Simulation summary

AuIn2 [Fm-3m], (3 1 1) slab, film thickness 11.8 Å | DFT (LDA) | density of states within about 0.2 eV of the Fermi energy: 0.467 states/eV per atom
LaC8 [P6/mmm], (10-11) surface, 6.3 Å film | r2SCAN+D3(BJ) | density of states within about 0.2 eV of the Fermi energy: 0.159 states/eV per atom
Sc2CuS [Cmcm], (001) surface, 11.2 Å film | DFT-HSE06 | density of states within about 0.2 eV of the Fermi energy: 0.391 states/eV per atom
IrSc5Zn4 [P4/mmm], (1 0 1) slab, film thickness 12.8 Å | DFT-r2SCAN | density of states within about 0.2 eV of the Fermi energy: 0.704 states/eV per atom
CrRh2 [I4_1/amd], (0 0 1) slab, film thickness 11.3 Å | DFT-PBEsol | density of states within about 0.2 eV of the Fermi energy: 1.168 states/eV per atom | spin polarization near EF: 39.36 % | maximum local spin moment: 2.679 Bohr magnetons
InAlAsSb [Pmmn], (100) surface, 22.5 Å film | DFT-PBEsol (remark: doubtful) | density of states within about 0.2 eV of the Fermi energy: 0.372 states/eV per atom
Mo5Ta3 [I4/mmm], (1 0 0) slab, film thickness 11.2 Å | DFT-r2SCAN (remark: doubtful) | density of states within about 0.2 eV of the Fermi energy: 0.693 states/eV per atom
Au3Cu [Pmmm], (110) surface, 8.1 Å film | vdW-DF-cx | density of states within about 0.2 eV of the Fermi energy: 0.363 states/eV per atom
MgRh4Zr3 [R-3m], (11-20) slab, film thickness 6.8 Å | HSE03 | density of states within about 0.2 eV of the Fermi energy: 0.577 states/eV per atom
C3Mo2V2 [C2/m], (0 0 1) slab, film thickness 5.1 Å | DFT-PBEsol | density of states within about 0.2 eV of the Fermi energy: 0.579 states/eV per atom
CuLaNiSi2 [P4/nmm], (1 0 0) slab, film thickness 8.2 Å | optPBE-vdW | density of states within about 0.2 eV of the Fermi energy: 0.642 states/eV per atom
Pd5Sn, slab cut parallel to the (110) plane, ~9 Å slab cut parallel to {111} of the cubic parent structure, with Pt occupying the outermost Pd sites | DFT-PBEsol | density of states within about 0.2 eV of the Fermi energy: 0.931 states/eV per atom